Simulation summary

compound  symmetry  system  theory  result
Ca2OF2  P-3m1, No. 164  -  LDA  lowest optical phonon at the zone centre (negative if imaginary) 164.8 cm⁻¹; mean electronic relative permittivity 2.950; long-wavelength refractive index (mean over directions) 1.718; birefringence (extraordinary less ordinary index) -0.062
Ga3Se3S  R-3m, No. 166  -  PBEsol  lowest optical phonon at the zone centre (negative if imaginary) 41.64 cm⁻¹
InGa3Al2N6  C222, No. 21  -3% biaxial strain parallel to (001)  r2SCAN  lowest optical phonon at the zone centre (negative if imaginary) 153.8 cm⁻¹; mean electronic relative permittivity 5.218; long-wavelength refractive index (mean over directions) 2.284
Hf2Al  Cmcm, No. 63  -  MACE-MPA-0 (machine-learned potential)  lowest optical phonon at the zone centre (negative if imaginary) 43.50 cm⁻¹
VSn4S6Se4  P3m1, No. 156  -  rVV10  lowest optical phonon at the zone centre (negative if imaginary) -109.5 cm⁻¹
Zr4VN5  R-3m, No. 166  -  PET-OMAD-S (machine-learned potential)  lowest optical phonon at the zone centre (negative if imaginary) 111.5 cm⁻¹
MnPt4Cd3  Pmmm  -  PBEsol  lowest optical phonon at the zone centre (negative if imaginary) 62.09 cm⁻¹
Sc2Cd  I4/mmm  -  MACE-MPA-0 (machine-learned potential)  lowest optical phonon at the zone centre (negative if imaginary) 117.2 cm⁻¹
La2ZnPtO6  C2/m, No. 12  -  PBEsol  lowest optical phonon at the zone centre (negative if imaginary) 91.03 cm⁻¹
PbZrTi2O7  P21/m, No. 11  -  MACE-MPA-0 (machine-learned potential)  lowest optical phonon at the zone centre (negative if imaginary) 22.71 cm⁻¹
Mn5MoSi2  P-4m2, No. 115  -  PET-OMat-S (machine-learned potential)  lowest optical phonon at the zone centre (negative if imaginary) 157.6 cm⁻¹
W3Pt2Ni  P4/mmm, No. 123  -  HSE06  lowest optical phonon at the zone centre (negative if imaginary) 78.28 cm⁻¹
Ti10Si6C  P-31m, No. 162  -  PET-OMat-S (machine-learned potential)  lowest optical phonon at the zone centre (negative if imaginary) 117.4 cm⁻¹
Cu2GeS2Te  Imm2, No. 44  -  PET-OMAD-S (machine-learned potential)  lowest optical phonon at the zone centre (negative if imaginary) 63.66 cm⁻¹
Cd3Sn2Se3TeS  Cm  -  PET-OMat-S (machine-learned potential)  lowest optical phonon at the zone centre (negative if imaginary) 22.03 cm⁻¹
Pb2Sc2S3Po2  P-3m1  -  r2SCAN+rVV10  lowest optical phonon at the zone centre (negative if imaginary) 14.87 cm⁻¹